clean C54-TiSi2(001) surface, reaction Ru(acac)3 → C15H20O6Ru* + H* (by C-H scission; Ru(acac)3 = tris(acetylacetonato)ruthenium), simulation cell cross-section 1.57 nm² / r2SCAN+rVV10 (remark: crowded by its periodic images; other bonds change too; the slab has a lower form) / Bader charge of the reacting Ti atom at the transition state 1.35 e / Bader charge of the reacting C atom at the transition state -0.30 e / Bader charge of the reacting H atom at the transition state -0.48 e
pristine (100) surface of TiN, tricarbonyl(1,3-cyclohexadiene)ruthenium adsorbed on a full inhibitor layer of ethanol (bound by EtOH → C2H5O* + ½ H2; 6.7 per nm²), simulation cell cross-section 1.78 nm² / r2SCAN+rVV10 (remark: its electronic state is in doubt) / smallest adsorbate–inhibitor H–H separation 2.18 Å / height of the precursor Ru atom above the topmost heavy atom of the undisturbed layer 3.4 Å / Bader net charge of the adsorbate -0.01 e
methylated amorphous SiO2 with 2.8 Si-CH3/nm² and 1.4 OH/nm² (model of SiOCH), reaction O-H* + Cu(hfac)2 → O-Cu(hfac)* + Hhfac (Cu(hfac)2 = bis(hexafluoroacetylacetonato)copper), 2.90 nm² surface unit cell, gas-phase pressure of 10 Pa / transition-state theory on optB88-vdW//r2SCAN+rVV10 (remark: r2SCAN+rVV10 missed its lab check on sticking probabilities; one patch of a glass that a learned potential made; the slab may have a lower form) / activation energy for reaction out of the adsorbed state from the Arrhenius equation at 250 °C 1.26 eV / log10 of the surface reaction rate constant relative to the adsorbed state, k in s⁻¹, T = 250 °C 0.6 / log10 of the reactive sticking coefficient at 250 °C -4.8
Si(100)-(2×1), with one H on each dimer atom, carrying the product of Mo(PhEt)2 → Mo(PhEt)* + PhEt (with further changes of bonds), reaction MoH2(PhEt)* + H2 → MoH2(H2)* + PhEt, simulation cell cross-section 1.18 nm² / r2SCAN+rVV10 (remark: not checked against measurements; a structure isn't fully relaxed; the precursor's own reaction is doubtful) / energy of the separated products relative to the separated reactants 2.79 eV